Task: estimate the PET-OMat-S (machine-learned potential) result for Fe2Ni (No. 139).
Answer: E_form -0.02 eV per atom

Q: What does RPBE give for a thin (111)-oriented layer of MgAg3 (film thickness ~9 Å) (remark: doubtful)?
A: The near-Fermi-level density of states (DOS, window half-width ≈ 0.2 eV) is 0.450 states/eV per atom.